DFT results

Crystal	System	Method	Remark	Result
amorphous InGaZnO4 of low density (5.24 g/cm³)	O atom (bonded to 2 In and 1 Ga; to 1 In, 1 Ga and 1 Zn without the defect; 3.81 Å from the defect) at an O vacancy holding two H (charge +2; as one H on metal and a hydroxyl; the missing O was bonded to 2 In and 2 Zn; nearest metals Zn at 1.9 Å, Zn at 2.0 Å, In at 2.3 Å, In at 2.7 Å and Ga at 3.5 Å)	LAK on r2SCAN geometries	such values missed their lab check; a learned potential made the glass	quadrupole coupling C_Q of ¹⁷O -2.51 MHz
In-Zn-O in the amorphous phase (In:Zn at. ratio 5:1)	O atom (bonded to 3 In at 2.01 to 2.09 Å), pristine, quenched model 1	r²SCAN	such values missed their lab check; a learned potential made the glass	quadrupole coupling C_Q of ¹⁷O 6.15 MHz; field-gradient asymmetry η 0.59
amorphous phase of In-Ga-Zn-O with 1:2:1 cation stoichiometry	O atom (bonded to 1 In, 1 Ga and 1 Zn at 1.85 to 2.09 Å), pristine, quenched model 2	r²SCAN	such values missed their lab check; a learned potential made the glass	quadrupole coupling C_Q of ¹⁷O 5.07 MHz; field-gradient asymmetry η 0.54
amorphous phase of In-Ga-Zn-O with 2:1:2 cation stoichiometry	O atom (bonded to 2 In, 1 Ga and 1 Zn; 3.87 Å from the defect) at an O vacancy holding one H (charge +1; as H on metal; the missing O was bonded to 3 In and 1 Ga; nearest metals Ga at 1.9 Å, In at 2.2 Å, In at 2.4 Å, In at 2.5 Å and Ga at 3.4 Å)	HSE06 on r2SCAN geometries	such values missed their lab check; a learned potential made the glass	quadrupole coupling C_Q of ¹⁷O 0.88 MHz
In-Ga-O in the amorphous phase (In:Ga at. ratio 1:1)	O atom (bonded to 1 In and 2 Ga at 1.85 to 2.23 Å), pristine, quenched model 3	LAK on r2SCAN geometries	such values missed their lab check; a learned potential made the glass	quadrupole coupling C_Q of ¹⁷O 5.90 MHz
amorphous In-Ga-Zn oxide (In:Ga:Zn = 4:2:3)	O atom (bonded to 1 In and 2 Ga; 3.87 Å from the defect) at interstitial H (charge -1; as a hydroxyl; nearest metals In at 2.3 Å, In at 2.5 Å, Zn at 2.5 Å, In at 2.6 Å and In at 2.8 Å)	r²SCAN	such values missed their lab check; a learned potential made the glass; metals trap two of the electrons, and in HSE06 such forms are almost never as stable as charge +1	quadrupole coupling C_Q of ¹⁷O 5.28 MHz; field-gradient asymmetry η 0.35
amorphous In-Ga-Zn oxide (In:Ga:Zn = 1:1:2)	O atom (neighbours Zn at 1.95 Å (which has 4 O), Zn at 2.02 Å (4 O), In at 2.10 Å (6 O), In at 2.19 Å (4 O); 3.03 Å from the defect) at interstitial H (charge -1; as H on metal; nearest metals Zn at 1.7 Å, In at 1.9 Å, Zn at 2.7 Å, Ga at 2.9 Å and Zn at 3.4 Å)	LAK on r2SCAN geometries	such values missed their lab check; a learned potential made the glass; usually not the lowest form at this charge; includes a lasting rearrangement of the glass	quadrupole coupling C_Q of ¹⁷O 2.27 MHz; field-gradient asymmetry η 0.54
amorphous phase of In-Ga-Zn-O with 5:1:3 cation stoichiometry	O atom (neighbours Ga at 1.89 Å (which has 4 O), Zn at 2.02 Å (4 O), In at 2.24 Å (6 O), In at 2.35 Å (5 O); 3.54 Å from the defect) at an O vacancy holding one H (charge +1; as H on metal; the missing O was bonded to 3 In and 1 Zn; nearest metals Zn at 1.6 Å, In at 2.1 Å, In at 2.6 Å, Zn at 3.0 Å and In at 3.0 Å)	HSE06 on r2SCAN geometries	such values missed their lab check; a learned potential made the glass; the sign means little, as η is near 1	quadrupole coupling C_Q of ¹⁷O 1.29 MHz; field-gradient asymmetry η 0.97
amorphous phase of In-Ga-Zn-O with 1:4:1 cation stoichiometry	O atom (bonded to 2 Ga and 2 Zn; 2.92 Å from the defect) at interstitial H (charge +1; as a hydroxyl; nearest metals Ga at 2.3 Å, Zn at 2.5 Å, Ga at 2.5 Å, Ga at 2.5 Å and Zn at 2.8 Å)	r²SCAN	such values missed their lab check; a learned potential made the glass	quadrupole coupling C_Q of ¹⁷O -2.87 MHz; field-gradient asymmetry η 0.74
In-Zn-O in the amorphous phase (In:Zn at. ratio 1:3)	O atom (bonded to 1 In and 3 Zn; 2.80 Å from the defect) at interstitial H (charge -1; as H on metal; nearest metals In at 2.0 Å, In at 2.1 Å, Zn at 2.4 Å, Zn at 2.6 Å and Zn at 2.7 Å)	r²SCAN	such values missed their lab check; a learned potential made the glass; usually not the lowest form at this charge	quadrupole coupling C_Q of ¹⁷O -0.89 MHz; field-gradient asymmetry η 0.86
amorphous In2O3	O atom (bonded to 4 In at 2.07 to 2.28 Å), defect-free, quenched sample 4	r²SCAN	such values missed their lab check; a learned potential made the glass	quadrupole coupling C_Q of ¹⁷O 3.41 MHz; field-gradient asymmetry η 0.42
amorphous phase of In-Ga-Zn-O with 5:1:6 cation stoichiometry	O atom (bonded to 1 In, 1 Ga and 2 Zn at 1.84 to 2.38 Å), pristine, quenched model 1	HSE06 on r2SCAN geometries	such values missed their lab check; a learned potential made the glass	quadrupole coupling C_Q of ¹⁷O -3.79 MHz
amorphous phase of In-Ga-Zn-O with 4:1:1 cation stoichiometry	O atom (of a hydroxyl; neighbours Ga at 1.99 Å (which has 5 O), In at 2.23 Å (6 O); H at 0.992 Å; 0.99 Å from the defect) at interstitial H (charge -1; as a hydroxyl; nearest metals Ga at 2.5 Å, In at 2.6 Å, In at 2.7 Å, Ga at 2.8 Å and In at 3.1 Å)	HSE06 on r2SCAN geometries	such values missed their lab check; a learned potential made the glass; metals trap two of the electrons, and in HSE06 such forms are almost never as stable as charge +1; includes a lasting rearrangement of the glass	quadrupole coupling C_Q of ¹⁷O -5.04 MHz; field-gradient asymmetry η 0.55
amorphous phase of In-Ga-Zn-O with 1:3:6 cation stoichiometry	O atom (bonded to 3 Zn; 3.63 Å from the defect) at an O vacancy (charge 0; the missing O was bonded to 1 Ga and 3 Zn; nearest metals Zn at 1.4 Å, Zn at 1.6 Å, Zn at 2.0 Å, Ga at 2.5 Å and Zn at 2.9 Å)	r²SCAN	such values missed their lab check; a learned potential made the glass	quadrupole coupling C_Q of ¹⁷O 4.03 MHz; field-gradient asymmetry η 0.23
In-Zn-O in the amorphous phase (In:Zn at. ratio 1:1)	O atom (bonded to 3 In; 3.32 Å from the defect) at interstitial H (charge +1; as a hydroxyl; nearest metals In at 2.3 Å, Zn at 2.5 Å, In at 2.6 Å, In at 2.6 Å and In at 2.9 Å)	HSE06 on r2SCAN geometries	such values missed their lab check; a learned potential made the glass	quadrupole coupling C_Q of ¹⁷O 5.18 MHz
amorphous phase of In-Ga-Zn-O with 2:3:1 cation stoichiometry	O atom (bonded to 2 In, 1 Ga and 1 Zn at 1.98 to 2.27 Å), pristine, quenched model 2	r²SCAN	such values missed their lab check; a learned potential made the glass	quadrupole coupling C_Q of ¹⁷O 2.12 MHz; field-gradient asymmetry η 0.60